Calculated properties

| compound | symmetry | system | theory | remark | surface energy σ [J m-2] |
|---|---|---|---|---|---|
| SrY2S3 | P-3m1, trigonal | (11-20)-oriented surface, 4.0 Å thick | r²SCAN | - | 1.01 |
| ordered Ba0.5Sr0.5 | P-3m1, trigonal | (10-10)-oriented surface, 14.7 Å thick | r²SCAN | - | 0.35 |
| TiSiC2 | Pmc21 | (010) surface, 11.9 Å film | PET-MAD-S 1.6 (machine-learned potential) | - | 2.17 |
| Ta5W4Pt | P4/mmm | (101) surface, 12.7 Å film | HSE | doubtful: it includes the strain energy of another functional's geometry | 3.42 |
| Zr2WGe2 | P4/mbm, tetragonal | (100)-oriented surface, 10.2 Å thick | r2SCAN+SOC | - | 2.37 |
| AgHg2InS4 | Cm, monoclinic | (010)-oriented surface, 4.1 Å thick | HSEsol | doubtful: it includes the strain energy of another functional's geometry | 0.25 |
| In3GaPAs3 | Cm, monoclinic | (010)-oriented surface, 8.4 Å thick | HSE | - | 0.55 |
| NaScGe2O6 | C2/c, monoclinic | (001)-oriented surface, 5.3 Å thick | DFT-LDA | doubtful: it includes the strain energy of another functional's geometry | 1.36 |
| La2Pd2SiAs | P-6m2 | (11-20) surface, 8.6 Å film | HSE | doubtful: it includes the strain energy of another functional's geometry | 1.28 |
| HfAlC2 | P4/mmm, tetragonal | (110)-oriented surface, 9.0 Å thick | HSE | doubtful: it includes the strain energy of another functional's geometry | 1.31 |
| Cu2SnS3 | Cmc2_1, orthorhombic | (100)-oriented surface, 11.4 Å thick | MACE-MPA-0+D3(BJ) (machine-learned potential) | - | 0.59 |
| Y5SnSe4 | I4/m, tetragonal | (100)-oriented surface, 9.2 Å thick | HISS | doubtful: it includes the strain energy of another functional's geometry | 0.78 |
| BaSrCrO4 | P2_1/m, monoclinic | (010)-oriented surface, 14.4 Å thick | GGA-PBEsol | - | 0.53 |
| V2Mo2Al3 | R-3m, rhombohedral | (0001)-oriented surface, 6.1 Å thick | SCAN+rVV10 | doubtful: it includes the strain energy of another functional's geometry | 2.45 |
| Ni5Ga2Si | I4/mmm | (100) surface, 7.3 Å film | SevenNet-0 (machine-learned potential) | - | 1.33 |
| Zr3N2 | R-3c, rhombohedral | (0001)-oriented surface, 5.2 Å thick | optB88-vdW | doubtful: it includes the strain energy of another functional's geometry | 2.62 |